DFT results

formula, symmetry, case, functional, formation enthalpy [eV atom⁻¹]
TiVO3, R3c, -, HSE06, -2.96
Ba2AgTaO5, R3, -, r2SCAN, -2.69
Ga3SbAs2, I-4m2, -, r²SCAN+rVV10, -0.34
Pd2Cu12Bi3, C2, no spin, r²SCAN+rVV10, 0.02
Li2Mn2GeO5, Imm2, -, r2SCAN, -1.97
Bi3GaTe6, P3m1, -, r²SCAN+rVV10, -0.27
MgHf3Mo, P213, -, r2SCAN, 0.21
TaNbSi2N6, Pm, -, r2SCAN, -1.14
Ga2TaO5, P1, -, r2SCAN, -2.43
Lu2NiO5, Immm, -, r²SCAN+U, -2.57
HfZrSnO6, P21/c, -, r²SCAN+rVV10, -3.19
Y2Sc2ZrP3, C2221, -, r²SCAN+rVV10, -1.31